Q: What does r2SCAN give for hexagonal BaZn(BO3)F [P-6]?
A: The modulus of rigidity is 32.1 GPa, the Young's modulus is 86.2 GPa, the Poisson's ratio is 0.34, the mass density is 4.89 g/cm^3, the bulk modulus of elasticity is 91.4 GPa and the universal elastic anisotropy index is 0.36.

Measurements on ErTi2Ga4 (I4/mmm) find a density of 7.32 g/cm³ (YbMo2Al4 type, X-ray density, powder diffraction).
Task: estimate the r2SCAN result for ErTi2Ga4 [I4/mmm].
Answer: modulus of rigidity 64.4 GPa, Young's modulus 160 GPa, Poisson's ratio 0.24, mass density 7.37 g/cm^3, bulk modulus of elasticity 104 GPa and universal elastic anisotropy index 0.37